DFT results

MACE-MPA-0 (machine-learned potential) predicts that Al2SbP [P-4m2] (Pm order with 67% unlike pairs) has an energy relative to the R3m ordering of -5.339 meV per atom. B3PW91 predicts that PbGeP$_2$ [P3m1] (lattice fixed to that of PbSiP$_2$) (remark: doubtful: the step to a band edge, which was taken from another method's bands, may not hold here) has a theoretical direct band gap of 1.448 eV.